* antifluorite dimagnesium carbide, substitutional Pd on the Mg site, 6.25% Pd doping: DFT-r2SCAN a-axis length 5.421 Å, average of the 4 shortest interatomic distances from the doping site 2.427 Å, ΔV_atom/V_atom -0.105 %
* Bi₂SbSe₃ [P3̄m1], neutral vacancy on the Bi sublattice (site 1 of 2), 36-atom supercell: rVV10 calculated HOMO-LUMO gap 0.000 eV
* W3Pd13 [Amm2]: TM density of electronic states g(E) within roughly 0.4 eV on either side of the Fermi level 0.788 states/eV per atom
* Ag₅BiTe₆ [C2/m], neutral interstitial Te, 36-atom supercell: AM05 density of electronic states g(E) within roughly 0.4 eV on either side of the Fermi level 0.472 states/eV per atom
* CrRh₃ [Pm3̄m], substitutional vanadium on the Cr site, 1-in-8 replacement: DFT-PBEsol density of electronic states g(E) within roughly 0.4 eV on either side of the Fermi level 0.986 states/eV per atom, spin polarization P close to the Fermi level 32.07 %, net μ_spin per cell 8.555 Bohr magnetons, highest spin magnetic moment among all atomic sites 1.784 Bohr magnetons
* TiPd₄ [I4/m], (001) face, 5.8 Å thick: DFT-r2SCAN work function Φ 4.4 eV
* InAl5P3Sb3 [P3m1], Zn substituting for In, 1 in 4: PET-OMat-S+D3(BJ) (machine-learned potential) energy of substitution -0.4 eV
* Ba₃CaLa₂N₄ [Pm]: vdW-DF-cx (remark: doubtful: it includes the strain energy of another functional's geometry) enthalpy of formation -1.2 eV/atom
* MoNi₂Zn [P4/mmm], (110) face, 7.4 Å thick: DFT-r2SCAN surface energy per unit area 2.4 J/m2
* ordered LiCl₀.₅Br₀.₅ [P4̄m2], neutral vacancy on the Br sublattice, 32-atom supercell: revTPSS net μ_spin per cell 1 Bohr magnetons, highest spin magnetic moment among all atomic sites 0.013 Bohr magnetons
* La2AuCu2 [P4/mbm], Cd substituting for Cu, 1 in 12: TM (remark: doubtful: it includes the strain energy of another functional's geometry) energy of substitution 0.2 eV
* SrLa₂Al₂Ge₄ [Cm]: PET-OMAD-S (machine-learned potential) polycrystalline transverse sound velocity 2.188 km s⁻¹, Debye temperature from elastic constants 256.8 K
* Ta2VRu5 [Pbam], Hf substituting for V, 1 in 4: DFT-HSE06 energy of substitution 0.0 eV
* Sr₂Pd₃ZnSi₄ [P4̄m2]: DFT-PBEsol enthalpy of formation -0.7 eV/atom
* V₉Ir [C2/m], (110) face, 7.9 Å thick: HSEsol+SOC (remark: doubtful: it includes the strain energy of another functional's geometry) surface energy per unit area 3.2 J/m2
* NbCr₆Sn₅Ge [P6̄m2]: DFT-r2SCAN density 8.463 g cm⁻³, average nearest-neighbour interatomic distance 2.604 Å, a-axis length 5.246 Å, length of lattice vector c 8.819 Å, mean separation ⟨d⟩ between germanium and its 6 closest neighbors 2.603 Å, mean separation ⟨d⟩ between tin and its 6 closest neighbors 2.702 Å